MACE-MPA-0 (machine-learned potential) run on monoclinic CoGeTe2 (space group C2/m) finished: VRH shear modulus G = 28.68 GPa, Hill-averaged Young's modulus = 74.81 GPa, Poisson's ratio (Voigt–Reuss–Hill average) = 0.304, polycrystalline longitudinal sound velocity = 3.726 km/s, transverse sound velocity vt of the polycrystalline aggregate = 1.976 km/s, θD^el = 235.1 K